First-principles data

- R-3m NaHF2(01-12) on P63mc ZnO(10-10): r²SCAN+rVV10 with HSE06 band edges VBM of the film relative to the substrate -3.89 eV, CBM of the film relative to the substrate 3.00 eV
- Pnma YCuS2(100) on F-43m GaAs(100): r²SCAN+rVV10 with HSE06 band edges VBM of the film relative to the substrate -1.50 eV, CBM of the film relative to the substrate -0.159 eV
- cubic ScPtSb(110) covered by trigonal SnS$_2$(0001): r²SCAN+rVV10 with HSE06 band edges VBM of the film relative to the substrate -1.97 eV, CBM of the film relative to the substrate -0.463 eV
- orthorhombic GeS(001) covered by cubic CdS(110): r²SCAN+rVV10 with HSE06 band edges VBM of the film relative to the substrate -1.42 eV, CBM of the film relative to the substrate -1.00 eV
- F-43m AlP(110) on P-4m2 Si3Ge(112) [diamond structure (110)]: r²SCAN+rVV10 with HSE06 band edges VBM of the film relative to the substrate -1.42 eV, CBM of the film relative to the substrate 0.0187 eV
- wurtz-stannite Cu$_2$CdSiS$_4$(010) covered by rhombohedral CaCN$_2$(11$\bar{2}$0): r²SCAN+rVV10 with HSE06 band edges VBM of the film relative to the substrate -0.450 eV, CBM of the film relative to the substrate 2.05 eV
- hexagonal MoTe$_2$(0001) covered by cubic NaF(100): r²SCAN+rVV10 with HSE06 band edges VBM of the film relative to the substrate -3.11 eV, CBM of the film relative to the substrate 4.52 eV
- tetragonal CuGaSe$_2$(110) covered by rhombohedral RbSmO$_2$(10$\bar{1}$4): r²SCAN+rVV10 with HSE06 band edges (remark: 4f levels left out) VBM of the film relative to the substrate -1.36 eV, CBM of the film relative to the substrate 2.16 eV
- cubic ZnS(110) covered by mullite-type Bi$_2$Al$_4$O$_9$(001): r²SCAN+rVV10 with HSE06 band edges VBM of the film relative to the substrate -0.923 eV, CBM of the film relative to the substrate -0.467 eV
- P63mc BeO(11-20) on C2/c Nb2O5(001): r²SCAN+rVV10 with HSE06 band edges VBM of the film relative to the substrate -0.223 eV, CBM of the film relative to the substrate 5.27 eV
- hexagonal WSe$_2$(0001) covered by rhombohedral CdCN$_2$(01$\bar{1}$2): r²SCAN+rVV10 with HSE06 band edges VBM of the film relative to the substrate -0.482 eV, CBM of the film relative to the substrate 1.70 eV
- orthorhombic Sb$_2$S$_3$(100) covered by tetragonal InGaP$_2$(100) [zincblende (110)]: r²SCAN+rVV10 with HSE06 band edges VBM of the film relative to the substrate 0.868 eV, CBM of the film relative to the substrate 0.863 eV